When a surface Cu atom (bonded to 9 Cu, and to B of the adsorbate; level with the adsorbate-free surface's top heavy atom; one of 2 alike) beside intact adsorbed BCl2 on adsorbate-free Cu(111) (coverage 1.14 per nm²) is calculated with r2SCAN ΔSCF on r2SCAN+rVV10 geometries (remark: its lab check passed, but had no case like this), the core-level Cu 2p3/2 binding energy (from the Fermi level, calibrated to one measured line) is 933.02 eV, the core-level Cu 2p3/2 binding-energy shift (relative to the substrate's own line) is 0.22 eV, the initial-state part of the Cu 2p3/2 shift (relative to the substrate's own line) is 0.32 eV and the final-state (screening) part of the Cu 2p3/2 shift (relative to the substrate's own line) is -0.10 eV.